Computed values

| compound | space group | case | theory | surface energy σ [J m⁻²] |
|---|---|---|---|---|
| TiTaMo4 | Cmmm | (010) surface, 19.1 Å film | EAM (force field) | 2.46 |